Calculated properties

compound; symmetry; theory; result
orthorhombic Sr₂Au₃Sn₅ intermetallic; Ibam; r2SCAN; "states at the Fermi level per eV per atom of its element (Sr 4d) 0.28; states at the Fermi level per eV per atom of its element (Au 5d) 0.10; states at the Fermi level per eV per atom of its element (Sn 5s) 0.068; states at the Fermi level per eV per atom of its element (Sn 5p) 0.41"
rhombohedral HfCu₄Be intermetallic; R3m; r2SCAN; "states at the Fermi level per eV per atom of its element (Hf 5d) 0.14; states at the Fermi level per eV per atom of its element (Cu 3d) 0.019"
orthorhombic SrAl₃ intermetallic; Pmmn; r2SCAN; "states at the Fermi level per eV per atom of its element (Sr 4d) 0.39; states at the Fermi level per eV per atom of its element (Al 3p) 0.24"
orthorhombic Ba₂CuAsP; Pmmn; r2SCAN+rVV10; "states at the Fermi level per eV per atom of its element (Ba 5d) 0.14; states at the Fermi level per eV per atom of its element (Cu 3d) 0.22; states at the Fermi level per eV per atom of its element (As 4s) 0.009; states at the Fermi level per eV per atom of its element (As 4p) 0.60; states at the Fermi level per eV per atom of its element (P 3p) 0.41"